Relaxed structures from a DFT study of the reaction Si2H6(g) → SiH3* + SiH3* (dissociative adsorption; SiH3 goes to the N atom and SiH3 to the Al atom) at two bonded surface atoms (bare Al and bare N) on clean AlN(11-20)

They can include metastable forms, forms that only their symmetry keeps from distorting, and reference structures, such as a clean host or a free molecule. Many lattices were held, and may come from another functional. Learned potentials proposed many of the starting structures, and made any amorphous part.

A slab (40 Al, 22 H, 40 N and 2 Si atoms), relaxed in r2SCAN+rVV10 with the first 32 atoms held:
104
Lattice="10.7519 0 0 0 9.9456 0 0 0 25" pbc="T T F"
H 3.729 1.994 6
H 9.105 1.994 6
H 1.647 4.48 6
H 7.022 4.48 6
H 3.729 6.966 6
H 9.105 6.966 6
H 1.647 9.453 6
H 7.022 9.453 6
H 1.376 2.213 6.469
H 6.752 2.213 6.469
H 4 4.699 6.469
H 9.376 4.699 6.469
H 1.376 7.186 6.469
H 6.752 7.186 6.469
H 4 9.672 6.469
H 9.376 9.672 6.469
Al 0.896 0 7.3
Al 6.272 0 7.3
N 0.896 1.898 7.3
N 6.272 1.898 7.3
Al 4.48 2.486 7.3
Al 9.856 2.486 7.3
N 4.48 4.385 7.3
N 9.856 4.385 7.3
Al 0.896 4.973 7.3
Al 6.272 4.973 7.3
N 0.896 6.871 7.3
N 6.272 6.871 7.3
Al 4.48 7.459 7.3
Al 9.856 7.459 7.3
N 4.48 9.357 7.3
N 9.856 9.357 7.3
Al 3.555 0.022 8.843
Al 8.935 0.026 8.845
Al 1.809 2.513 8.848
Al 7.194 2.512 8.841
Al 3.563 4.997 8.842
Al 8.935 4.996 8.839
Al 1.815 7.484 8.846
Al 7.193 7.48 8.845
N 3.591 1.911 8.857
N 8.974 1.913 8.866
N 1.784 4.401 8.865
N 7.15 4.4 8.864
N 3.6 6.884 8.868
N 8.974 6.884 8.859
N 1.775 9.372 8.864
N 7.153 9.368 8.859
Al 0.878 0.025 10.395
Al 6.261 0.005 10.392
N 0.905 1.924 10.395
N 6.279 1.905 10.379
Al 4.489 2.486 10.379
Al 9.861 2.503 10.413
N 4.483 4.387 10.402
N 9.85 4.402 10.372
Al 0.885 4.996 10.397
Al 6.277 4.997 10.415
N 0.911 6.896 10.393
N 6.282 6.89 10.388
Al 4.497 7.484 10.399
Al 9.862 7.483 10.392
N 4.458 9.382 10.396
N 9.838 9.381 10.391
N 7.166 4.375 11.948
Al 3.577 5.005 11.913
N 8.953 6.875 11.944
Al 8.938 0.007 11.997
N 3.554 1.915 11.951
N 8.959 1.904 11.974
Al 1.754 2.503 12.01
Al 7.189 2.488 11.959
N 1.82 4.401 11.962
Al 8.964 4.979 11.961
N 3.59 6.873 11.964
Al 7.164 7.433 12.006
Al 1.801 7.485 11.993
N 7.161 9.339 11.954
N 1.78 9.382 11.965
Al 3.56 9.944 11.998
Al 0.707 0.127 13.325
Al 6.113 0.078 13.303
Al 4.624 2.52 13.283
Al 0.773 5.104 13.337
Al 10.009 7.557 13.309
N 6.248 1.855 13.432
Al 9.915 2.617 13.443
N 9.892 4.415 13.429
Al 4.634 7.537 13.363
N 0.844 1.9 13.503
N 6.256 6.789 13.482
N 0.908 6.881 13.478
N 4.475 9.322 13.483
N 9.837 9.325 13.483
N 4.463 4.35 13.569
Al 6.434 4.98 13.578
H 8.584 2.536 14.824
H 2.169 4.662 14.903
Si 3.642 5.002 14.926
H 3.668 6.516 14.879
Si 7.671 3.689 15.363
H 4.179 4.59 16.241
H 6.839 2.868 16.303
H 8.636 4.398 16.256

A slab (40 Al, 22 H, 40 N and 2 Si atoms), relaxed in r2SCAN+rVV10 with the first 32 atoms held:
104
Lattice="10.7519 0 0 0 9.9456 0 0 0 25" pbc="T T F"
H 3.729 1.994 6
H 9.105 1.994 6
H 1.647 4.48 6
H 7.022 4.48 6
H 3.729 6.966 6
H 9.105 6.966 6
H 1.647 9.453 6
H 7.022 9.453 6
H 1.376 2.213 6.469
H 6.752 2.213 6.469
H 4 4.699 6.469
H 9.376 4.699 6.469
H 1.376 7.186 6.469
H 6.752 7.186 6.469
H 4 9.672 6.469
H 9.376 9.672 6.469
Al 0.896 0 7.3
Al 6.272 0 7.3
N 0.896 1.898 7.3
N 6.272 1.898 7.3
Al 4.48 2.486 7.3
Al 9.856 2.486 7.3
N 4.48 4.385 7.3
N 9.856 4.385 7.3
Al 0.896 4.973 7.3
Al 6.272 4.973 7.3
N 0.896 6.871 7.3
N 6.272 6.871 7.3
Al 4.48 7.459 7.3
Al 9.856 7.459 7.3
N 4.48 9.357 7.3
N 9.856 9.357 7.3
Al 3.557 0.021 8.842
Al 8.935 0.023 8.845
Al 1.813 2.515 8.842
Al 7.196 2.511 8.844
Al 3.561 4.997 8.845
Al 8.936 4.997 8.847
Al 1.813 7.481 8.844
Al 7.191 7.482 8.844
N 3.598 1.912 8.858
N 8.974 1.911 8.863
N 1.78 4.401 8.864
N 7.151 4.398 8.869
N 3.6 6.883 8.868
N 8.97 6.885 8.86
N 1.778 9.37 8.858
N 7.152 9.371 8.862
Al 0.878 0.019 10.386
Al 6.263 0.014 10.393
N 0.906 1.916 10.382
N 6.294 1.915 10.397
Al 4.502 2.495 10.375
Al 9.867 2.508 10.395
N 4.487 4.395 10.408
N 9.836 4.404 10.393
Al 0.877 4.994 10.406
Al 6.282 4.997 10.414
N 0.899 6.892 10.378
N 6.283 6.889 10.39
Al 4.492 7.478 10.404
Al 9.856 7.476 10.398
N 4.467 9.376 10.39
N 9.835 9.377 10.393
N 3.58 1.9 11.93
N 1.794 4.39 11.936
Al 3.537 4.996 11.921
N 1.788 9.363 11.938
Al 8.947 0.01 11.998
N 8.977 1.909 11.972
Al 1.794 2.502 11.976
Al 7.203 2.487 11.995
N 7.176 4.379 11.986
Al 8.993 4.98 12.021
N 3.574 6.87 11.962
N 8.937 6.875 11.96
Al 1.782 7.467 11.979
Al 7.155 7.461 11.998
N 7.163 9.362 11.96
Al 3.56 9.938 11.98
Al 0.737 0.09 13.311
Al 6.11 0.089 13.315
Al 4.627 2.498 13.282
Al 10.053 2.614 13.326
Al 10.007 7.568 13.306
Al 6.25 5.056 13.428
Al 4.562 7.557 13.39
N 0.923 1.858 13.473
N 6.272 1.87 13.484
N 4.456 4.325 13.519
N 9.933 4.382 13.491
Al 0.885 5.076 13.473
N 6.21 6.843 13.459
N 0.885 6.888 13.454
N 9.842 9.34 13.486
N 4.462 9.351 13.486
H 2.195 4.81 14.599
H 3.65 6.479 14.939
H 7.134 4.594 14.97
Si 3.857 4.95 15.058
Si 6.127 5.04 16.083
H 3.398 4.047 16.154
H 6.819 6.222 16.651
H 6.327 3.875 16.992

A slab (40 Al, 22 H, 40 N and 2 Si atoms), relaxed in r2SCAN+rVV10 with the first 32 atoms held:
104
Lattice="10.7519 0 0 0 9.9456 0 0 0 25" pbc="T T F"
H 3.729 1.994 6
H 9.105 1.994 6
H 1.647 4.48 6
H 7.022 4.48 6
H 3.729 6.966 6
H 9.105 6.966 6
H 1.647 9.453 6
H 7.022 9.453 6
H 1.376 2.213 6.469
H 6.752 2.213 6.469
H 4 4.699 6.469
H 9.376 4.699 6.469
H 1.376 7.186 6.469
H 6.752 7.186 6.469
H 4 9.672 6.469
H 9.376 9.672 6.469
Al 0.896 0 7.3
Al 6.272 0 7.3
N 0.896 1.898 7.3
N 6.272 1.898 7.3
Al 4.48 2.486 7.3
Al 9.856 2.486 7.3
N 4.48 4.385 7.3
N 9.856 4.385 7.3
Al 0.896 4.973 7.3
Al 6.272 4.973 7.3
N 0.896 6.871 7.3
N 6.272 6.871 7.3
Al 4.48 7.459 7.3
Al 9.856 7.459 7.3
N 4.48 9.357 7.3
N 9.856 9.357 7.3
Al 3.558 0.025 8.842
Al 8.935 0.024 8.843
Al 1.815 2.512 8.845
Al 7.192 2.507 8.845
Al 3.56 4.997 8.844
Al 8.937 4.998 8.845
Al 1.816 7.481 8.844
Al 7.19 7.484 8.844
N 3.598 1.916 8.865
N 8.973 1.912 8.862
N 1.778 4.4 8.872
N 7.154 4.396 8.861
N 3.601 6.883 8.863
N 8.97 6.884 8.859
N 1.777 9.371 8.86
N 7.154 9.371 8.86
Al 0.881 0.02 10.389
Al 6.258 0.015 10.389
N 0.905 1.921 10.39
N 6.287 1.912 10.39
Al 4.493 2.486 10.406
Al 9.862 2.507 10.394
N 4.477 4.391 10.409
N 9.836 4.405 10.397
Al 0.877 4.995 10.408
Al 6.269 4.996 10.385
N 0.9 6.89 10.382
N 6.281 6.888 10.387
Al 4.488 7.484 10.406
Al 9.857 7.477 10.393
N 4.464 9.381 10.385
N 9.838 9.379 10.391
Al 3.541 5.011 11.918
N 3.577 6.875 11.937
N 1.785 9.368 11.948
Al 8.939 0.015 11.989
N 3.581 1.903 11.962
N 8.96 1.91 11.961
Al 1.799 2.488 11.986
Al 7.17 2.471 11.997
N 1.792 4.389 11.98
N 7.159 4.369 11.955
Al 8.958 4.983 12.004
N 8.933 6.877 11.952
Al 1.795 7.471 11.98
Al 7.149 7.474 11.997
N 7.163 9.366 11.951
Al 3.572 9.929 11.991
Al 0.731 0.101 13.312
Al 6.104 0.081 13.313
Al 10.021 2.602 13.318
Al 6.169 5.098 13.293
Al 9.989 7.584 13.297
Al 4.56 2.443 13.43
Al 0.777 5.098 13.399
N 0.864 6.884 13.449
N 0.904 1.873 13.486
N 6.258 1.867 13.482
N 4.47 4.35 13.539
N 9.872 4.37 13.491
N 6.237 6.847 13.473
Al 4.513 7.493 13.483
N 4.475 9.311 13.472
N 9.837 9.352 13.482
H 3.665 6.518 14.623
H 3.728 1.483 14.795
H 2.107 4.993 14.871
Si 3.625 4.787 15.027
Si 3.358 2.504 15.895
H 4.344 5.26 16.24
H 2.033 2.002 16.323
H 4.382 2.149 16.915

A slab (40 Al, 22 H, 40 N and 2 Si atoms), relaxed in r2SCAN+rVV10 with the first 32 atoms held:
104
Lattice="10.7519 0 0 0 9.9456 0 0 0 25" pbc="T T F"
H 3.729 1.994 6
H 9.105 1.994 6
H 1.647 4.48 6
H 7.022 4.48 6
H 3.729 6.966 6
H 9.105 6.966 6
H 1.647 9.453 6
H 7.022 9.453 6
H 1.376 2.213 6.469
H 6.752 2.213 6.469
H 4 4.699 6.469
H 9.376 4.699 6.469
H 1.376 7.186 6.469
H 6.752 7.186 6.469
H 4 9.672 6.469
H 9.376 9.672 6.469
Al 0.896 0 7.3
Al 6.272 0 7.3
N 0.896 1.898 7.3
N 6.272 1.898 7.3
Al 4.48 2.486 7.3
Al 9.856 2.486 7.3
N 4.48 4.385 7.3
N 9.856 4.385 7.3
Al 0.896 4.973 7.3
Al 6.272 4.973 7.3
N 0.896 6.871 7.3
N 6.272 6.871 7.3
Al 4.48 7.459 7.3
Al 9.856 7.459 7.3
N 4.48 9.357 7.3
N 9.856 9.357 7.3
Al 3.557 0.02 8.842
Al 8.935 0.023 8.845
Al 1.813 2.515 8.842
Al 7.196 2.511 8.844
Al 3.561 4.997 8.845
Al 8.936 4.998 8.847
Al 1.813 7.481 8.844
Al 7.191 7.482 8.845
N 3.598 1.912 8.858
N 8.974 1.911 8.863
N 1.78 4.401 8.864
N 7.151 4.398 8.869
N 3.6 6.883 8.868
N 8.97 6.885 8.86
N 1.778 9.37 8.858
N 7.152 9.371 8.862
Al 0.878 0.018 10.386
Al 6.263 0.014 10.393
N 0.906 1.916 10.382
N 6.294 1.915 10.397
Al 4.502 2.496 10.374
Al 9.867 2.508 10.395
N 4.486 4.396 10.409
N 9.836 4.403 10.393
Al 0.876 4.994 10.405
Al 6.282 4.997 10.413
N 0.899 6.891 10.378
N 6.283 6.89 10.39
Al 4.492 7.477 10.403
Al 9.856 7.475 10.398
N 4.467 9.375 10.39
N 9.835 9.377 10.393
N 3.58 1.901 11.929
N 1.793 4.39 11.934
Al 3.535 4.995 11.922
N 1.788 9.363 11.937
Al 8.947 0.01 11.999
N 8.977 1.908 11.972
Al 1.794 2.502 11.976
Al 7.203 2.488 11.994
N 7.175 4.379 11.984
Al 8.993 4.979 12.021
N 3.574 6.87 11.963
N 8.937 6.874 11.96
Al 1.781 7.467 11.979
Al 7.155 7.461 11.998
N 7.162 9.362 11.961
Al 3.56 9.939 11.979
Al 0.737 0.089 13.311
Al 6.11 0.09 13.316
Al 4.627 2.497 13.281
Al 10.053 2.614 13.326
Al 10.007 7.567 13.306
Al 6.249 5.055 13.425
Al 4.563 7.56 13.387
N 0.923 1.857 13.472
N 6.272 1.871 13.483
N 4.455 4.325 13.521
N 9.933 4.382 13.491
Al 0.887 5.075 13.476
N 6.21 6.842 13.461
N 0.885 6.887 13.455
N 9.842 9.339 13.485
N 4.46 9.353 13.487
H 2.191 4.8 14.598
H 7.142 4.58 14.956
H 3.655 6.469 14.952
Si 3.861 4.944 15.063
Si 6.137 4.996 16.081
H 3.385 4.059 16.167
H 6.842 6.157 16.68
H 6.333 3.803 16.953
